Q: What does DFT (r2SCAN) give for near-interface oxygen vacancy in a-SiO₂/a-InGaZnO₄, structural model 2 (1.2 Å into the amorphous InGaZnO4 from interface 1, at a site bonded to 1 In + 2 Zn) (remark: one site in one model; a metastable level in HSE06; the glass itself may hold the carrier; the same calculation in HSE06 missed its lab check)?
A: The Et − Ev (+1/0), a-InGaZnO₄ is 1.29 eV.

Q: What does DFT (r2SCAN) give for near-interface N_O in an a-Al₂O₃/a-InGaZnO₄ stack (2.7 Å into the amorphous InGaZnO4 from interface 2) (remark: one site in one model; the glass itself may hold the carrier; includes a wider rearrangement of the stack; an unsure charge correction; the same calculation in HSE06 missed its lab check)?
A: The Et − Ev (+3/+2), a-InGaZnO₄ is 0.71 eV.